Simulation summary

ordered Zn0.5Cd0.5Te (P-4m2, #115) by bond-order (force field) => mixing energy relative to CdTe and ZnTe in the F-43m structure 5.563 meV/atom